First-principles data

r2SCAN gives Pd2Ni3Nb (space group Cmmm) a volume of 13.1 Å³ per atom. r2SCAN gives A-type samarium oxide an average atomic basin volume of samarium from Bader analysis of 15.5 Å3 and an average atomic basin volume of oxygen from Bader analysis of 14.1 Å3. r²SCAN+U gives WFeZn2O6 (space group P1) an O 2p orbital occupancy per atom of 5.1 and a normalized first moment of the occupied O 2p projected density of states about the VBM of -4.35 eV. r2SCAN predicts that Ba2Mg5In3 (space group P-4m2) has an interband contribution to ε2 at 0.5 eV of 44, an interband contribution to ε2 at 0.75 eV of 28, an interband contribution to ε2 at 1 eV of 14, an interband contribution to ε2 at 1.25 eV of 17, an interband contribution to ε2 at 1.5 eV of 21 and an interband contribution to ε2 at 2 eV of 19. r²SCAN+U predicts that CrLi2O2 (space group Immm) has an effective mass of electrons along the crystallographic b axis of 0.49 m_0, an electron effective mass along the a axis of 10 m_0 and a c-axis electron effective mass of 18 m_0. r2SCAN gives perovskite SrHfS3 (space group Pnma) an electric field gradient Vzz at Sr of 1.77 ×10²¹ V/m², a strontium electric field gradient (EFG) asymmetry parameter of 0.29, a modulus of the strontium nuclear quadrupole coupling e²Qq/h of 13.0 MHz, a highest NQR transition frequency for Sr of 2.16 MHz, an electric field gradient Vzz at Hf of -11.0 ×10²¹ V/m² and a hafnium electric field gradient (EFG) asymmetry parameter of 0.74. r2SCAN predicts that ScY3Ge2C (space group Immm) has a small-sphere absorption in water over the 400–700 nm range of 16 μm²/μm³ and a small-sphere absorption in water over the 700–1350 nm range of 4.7 μm²/μm³. r2SCAN predicts that WMo6 (space group I4/mmm) has a W 5d projected DOS at the Fermi level (states/eV per W atom) of 0.43 and a Mo 4d projected DOS at the Fermi level (states/eV per Mo atom) of 0.50.